Calculated properties

BN (space group P-6m2), neutral vacant N site (site 2 of 2), cell size N_atoms = 48
functional: SCAN
net spin magnetic moment per cell: 1 μB
maximum atom-resolved spin moment: 0.099 μB

CuCo2(001) surface (space group C2/m), 11.3 Å thick film
functional: LDA
surface formation energy: 2.83 J/m^2